1. Ac₄SeS₃Te₂ in Cm: HSE calculated band gap Eg 2.94 eV
2. Sr₂Ag₃In in Cm: HSE calculated band gap Eg 0.00 eV